First-principles data

AM05 predicts that a neutral K-on-Rb antisite in RbKTl2Cl4 (P2/m) (32-atom cell, from the pure elements) (remark: doubtful: it includes the strain energy of another functional's geometry) has a ΔE_f of 0.07 eV. r²SCAN gives the neutral As self-interstitial in strontium gold arsenide (SrAuAs) (No. 187) (36-atom supercell, elemental reference states) (remark: doubtful) a ΔE_f of 1.74 eV. MACE-MPA-0 (machine-learned potential) gives a neutral Co vacancy (next to 4 Al, 4 Co and 4 W) in TiWCo3Al3 (P-4m2) (32-atom cell, from the pure elements) a ΔE_f of 1.95 eV. GGA-PBEsol gives a neutral Au antisite on the As site in Sr2Au2PAs (No. 187) (24-atom supercell, elemental reference states) a ΔE_f of 1.27 eV. r²SCAN predicts that the neutral La self-interstitial in intermetallic La4Rh3 (No. 220) (28-atom supercell, Rh-rich conditions) has a ΔE_f of 3.41 eV. PET-OMAD-S (machine-learned potential) gives a neutral As-site vacancy (site 3 of 7) in indium gallium aluminum arsenide (In3GaAl3As7) (No. 44) (28-atom supercell, elemental reference states) a ΔE_f of 2.56 eV. MACE-MPA-0 (machine-learned potential) predicts that a neutral Se-site vacancy (site 2 of 9) in Pt5Se9Te (No. 1) (30-atom supercell, elemental reference states) (remark: doubtful: it includes the strain energy of another functional's geometry) has a ΔE_f of 1.48 eV. HSE06 gives a neutral Hg-site vacancy in mercury zinc sulfide (Hg3ZnS4) (No. 215) (32-atom supercell, elemental reference states) (remark: doubtful: it includes the strain energy of another functional's geometry) a ΔE_f of 3.56 eV. r²SCAN predicts that a neutral In antisite on the Sc site in yttrium scandium indium nitride (Y3Sc2InN6) (No. 10) (24-atom supercell, elemental reference states) has a ΔE_f of 4.28 eV. PET-OMAD-S (machine-learned potential) predicts that a neutral Nb-site vacancy in intermetallic NbMo2Pt (No. 131) (32-atom supercell, elemental reference states) has a ΔE_f of 2.43 eV. GGA-PBEsol gives a neutral Ir-site vacancy in intermetallic MgFeIr2 (No. 123) (32-atom supercell, elemental reference states) a ΔE_f of 2.02 eV. MACE-MPA-0 (machine-learned potential) predicts that a neutral Nb antisite on the Cu site in intermetallic NbIrCu4 (No. 216) (24-atom supercell, elemental reference states) has a ΔE_f of 1.51 eV.